Calculations on Li5Zn2Al2 in P-3m1 with r2SCAN meta-GGA yield a hyperbolic bandwidth of 0.00 eV and a ⟨ε2^inter⟩ (800–2500 nm) of 15.
With r2SCAN meta-GGA, we obtain for La3Pd8Au in R3m a real permittivity ε′ at 633 nm of 4.1 and an imaginary relative permittivity (2nk) at 633 nm of 21.
With r2SCAN+rVV10, we obtain for C9H10NO9Tb in P-1, No. 2 a n(C 2p) per atom summed over filled states of 2.4, a mean energy of the filled carbon 2p states measured from the valence band edge of -5.45 eV, a n(O 2p) per atom summed over filled states of 4.7 and a mean energy of the filled oxygen 2p states measured from the valence band edge of -3.89 eV.
With r2SCAN meta-GGA, we obtain for Ag1 S8 Ta4 in P6_3/mmc, No. 194 an average net Bader charge per Ag atom of 0.57 e, an average net Bader charge per Ta atom of 1.80 e and an average net Bader charge per S atom of -0.97 e.
With r2SCAN meta-GGA, we obtain for In1 Mn2 Ti3 in P4/mmm, No. 123 a wavelength at the reflectance minimum of 400 nm and a R_min at the reflectivity dip of 56 %.
With r2SCAN meta-GGA, we obtain for CaAu(SeO3)2 in C2/c a shortest Se–O bond length of 1.66 angstrom, a shortest Au–O bond length of 2.14 angstrom and a shortest Ca–O bond length of 2.45 angstrom.
With r2SCAN meta-GGA, we obtain for O6 V2 Zn1 in P-31m, No. 162 an electron effective mass in the ab plane of 2.9 m0 and an electron effective mass along the c axis of 5.3 m0.
Calculations on Mg4 Mn1 O5 in C2/m, No. 12 with r2SCAN meta-GGA yield an average spin moment ms per Mn site including the moments it induces of 4.97 μ_B.